First-principles data

compound & system & theory & remark & result \\
\hline
gas-phase oxidative addition of CH$_3$CH$_2$I to Ru(CO)$_3$ to form Ru(C$_2$H$_5$)I(CO)$_3$ & - & ωB97X-D3(BJ) & - & Hirshfeld atomic charge q(Ru) in the product 0.27 e \\
the gas-phase addition RuO4 + H2 → RuH(O)3(OH) & - & ωB97X-D3(BJ) & a species has a lower, rearranged form & Hirshfeld atomic charge q(Ru) in the product 0.94 e \\
the gas-phase reaction Ru(tmm)(CO)2 + Si(OH)(CH3)(OSiH3)2 → RuH(OSi(CH3)(OSiH3)2)(tmm)(CO)2 & second reactant: a molecular model of a silanol beside a methyl; surface modeled: a low-k organosilicate; tmm: trimethylenemethane & ωB97X-D3(BJ) & a species has a lower, rearranged form; a species is a high-lying triplet, not what would really form & Hirshfeld atomic charge q(Ru) in the product 0.39 e \\
the gas-phase oxidative addition Ru(CH3)Cp(CO) + HCl → RuH(CH3)CpCl(CO) & - & ωB97X-D3(BJ) & a species has a lower, rearranged form & Hirshfeld atomic charge q(Ru) in the product 0.38 e \\
the gas-phase oxidative addition Ru(CO)3 + SiH2Cl2 → RuH(SiHCl2)(CO)3 & - & ωB97X-D3(BJ) & - & Hirshfeld atomic charge q(Ru) in the product 0.18 e \\
the gas-phase oxidative addition Ru(tmm)(CO)2 + CH4 → RuH(CH3)(tmm)(CO)2 & tmm: trimethylenemethane & ωB97X-D3(BJ) & a species has a lower, rearranged form & Hirshfeld atomic charge q(Ru) in the product 0.37 e \\
RuOF$_4$ + BH$_3$ → RuH(BH$_2$O)F$_4$ (addition, gas phase) & - & ωB97X-V & spin-contaminated; a species has a lower, rearranged form & Hirshfeld atomic charge q(Ru) in the product 0.82 e; Hirshfeld atomic charge q(B) in the product 0.25 e \\
gas-phase oxidative addition of SiH$_2$Cl$_2$ to Ru(CO)$_4$ to form RuH(SiHCl$_2$)(CO)$_4$ & - & ωB97X-D3(BJ) & - & Hirshfeld atomic charge q(Ru) in the product 0.16 e \\
gas-phase reaction Ru(C2H5)Cp(CO) + Si(NH2)4 → RuH(NHSi(NH2)3)(C2H5)Cp(CO) & second reactant: a molecular model of an amino group; surface modeled: silicon nitride & ωB97X-D3(BJ) & a species has a lower, rearranged form & Hirshfeld atomic charge q(Ru) in the product 0.43 e \\
the gas-phase oxidative addition Ru(C6H6) + H2O → RuH(C6H6)(OH) & - & ωB97X-D3(BJ) & - & Hirshfeld atomic charge q(Ru) in the product 0.34 e \\
gas-phase oxidative addition Ru(PhEt) + SiH2Cl2 → RuH(SiHCl2)(PhEt) & PhEt: ethylbenzene & ωB97X-D3(BJ) & - & Hirshfeld atomic charge q(Ru) in the product 0.16 e \\
the gas-phase reaction RuO4 + SiF(OH)(OSiH3)2 → RuO3(OSiF(OSiH3)2)(OH) & second reactant: a molecular model of a silanol beside a fluoride; surface modeled: silica & ωB97X-D3(BJ) & a species has a lower, rearranged form & Hirshfeld atomic charge q(Ru) in the product 1.08 e \\
gas-phase reaction Ru(tmm)(CO)2 + SiH3NHSiH3 → RuH(N(SiH3)2)(tmm)(CO)2 & second reactant: a molecular model of an imide bridge; surface modeled: silicon nitride; tmm: trimethylenemethane & ωB97X-D3(BJ) & a species has a lower, rearranged form; a species is a high-lying triplet, not what would really form & Hirshfeld atomic charge q(Ru) in the product 0.38 e \\
gas-phase oxidative addition Ru(C2H5)Cp(CO) + Si2H6 → Ru(C2H5)(SiH3)2Cp(CO) & - & ωB97X-D3(BJ) & the bond is only partly broken in the product & Hirshfeld atomic charge q(Ru) in the product 0.27 e \\
gas-phase oxidative addition of Si$_2$H$_6$ to Ru(C$_6$H$_6$) to form Ru(C$_6$H$_6$)(SiH$_3$)$_2$ & - & ωB97X-D3(BJ) & a species has a lower, rearranged form; the bond is only partly broken in the product; a species is a high-lying triplet, not what would really form & Hirshfeld atomic charge q(Ru) in the product 0.17 e \\
the gas-phase oxidative addition Ru(CO)4 + CH3OH → RuH(CH3O)(CO)4 & - & ωB97X-D3(BJ) & - & Hirshfeld atomic charge q(Ru) in the product 0.29 e \\
gas-phase reaction Ru(chd)(CO)2 + B(OH)(OSiH3)2 → RuH(OB(OSiH3)2)(chd)(CO)2 & second reactant: a molecular model of boron's hydroxyl; surface modeled: silica; chd: 1,3-cyclohexadiene & ωB97X-D3(BJ) & a species has a lower, rearranged form; the path may end in a higher isomer of the product & Hirshfeld atomic charge q(Ru) in the product 0.37 e \\